Calculated properties

Crystal	Space group	Functional	Remark	Result
Ag2AsBa2Sn	P-6m2, no. 187	r2SCAN	-	mean density of states in a window of roughly ±0.2 eV centred on E_F 0.528 states/eV per atom; intraband plasma frequency ω_p (isotropic average) 2.966 eV; intraband plasma frequency ω_p (E ∥ ab) 3.624 eV; ω_p ∥ c 0.351 eV; ⟨ρλ⟩ (orientational average) 37.18 10⁻¹⁶ Ω m²; product of resistivity and electron mean free path in the ab plane 25.65 10⁻¹⁶ Ω m²
ScSb3SeTe5	R3m	PBEsol	-	harmonic mean of the directional hole effective masses 0.225 m_e
VCo2Zn	P4/mmm	SCAN	doubtful: it includes the strain energy of another functional's geometry	formation energy from the elements -0.09 eV atom⁻¹
Ag2CdZn	C2/m, no. 12	PET-OMat-S (machine-learned potential)	doubtful: it relaxed to a cell whose proportions differ from the given one's by over 8%	maximum zone-centre phonon frequency ω_max of the modelled cell 159.7 cm⁻¹